DFT results

Within r²SCAN, Y₂Mn₃Al₉ (Cmcm, #63) is found to have a modulus of elasticity in shear of 65 GPa and a Young modulus of 159 GPa. Within HSE, Cu₄Mo₅O₁₇ (P1̄, #2) is found to have a calculated direct band gap of 1.70 eV and a calculated band gap including spin-orbit coupling of 1.66 eV. Within GGA-PBEsol, Zr7N8 (Fm-3m) is found to have a mass density of 6.72 g/cc, an energy relative to competing phases of 17 meV atom⁻¹ and a total density of states (TDOS) at EF of 0.21 per eV per atom. Mn₂Ni₃In (P3̄m1, #164) was studied in r²SCAN, where its maximum local magnetic moment equals 3.83 μB, its magnetization equals 1.41 T, its Fermi-level spin polarization magnitude equals 59 % and its E(lowest non-FM order) − E(FM) equals 17 meV per magnetic atom.